formula & space group & case & method & calculated band gap [eV] & measured \\
\hline
CsCl-type RhIn & Pm-3m & -0.8% biaxial strain in the (110) plane & DFT (r2SCAN) & 0.00 & - \\
FrCsPtH2 & Cmcm, orthorhombic & - & hybrid DFT (HSE06) & 2.16 & - \\
Sr2CoAuO & P4/mmm, tetragonal & - & DFT (r2SCAN) & 0.00 & - \\
MgIr2Sn2 & P-3m1 & - & DFT (PBEsol) & 0.00 & - \\
SnGe3C2 & P3m1, trigonal & - & M06-SX & 0.00 & - \\
AuAg3In2 & Pm, monoclinic & - & DFT (PBEsol) & 0.00 & - \\
LiNbTeO6 & R3, rhombohedral & - & hybrid DFT (HSE06) & 3.94 & - \\
ScGaAl2N4 & P-42m & -1.5% uniaxial strain along [001] & hybrid DFT (HSE06) & 4.32 & - \\
2H-tungsten diselenide & - & - & DD-r²SCANH & 1.47 & band gap = 1.2 eV (n-type) \\
Ta4Pt3 & P6/mmm & on the lattice of Ta4Co3 & HSE12s+SOC & 0.00 & - \\
SnFe2I6 & C2/m, monoclinic & - & hybrid DFT (HSE06) & 2.33 & - \\
Mg7ZnSn4 & P-43m, cubic & on the lattice of Mg7ZnGe4 & hybrid DFT (HSE06) & 0.00 & - \\